Simulation summary

## tetragonal Ti₂TaO₆ (space group P4₂/mnm)
DFT (r2SCAN) results
remark: the magnetic order is undecided
magnetization M: 0.11 μB per atom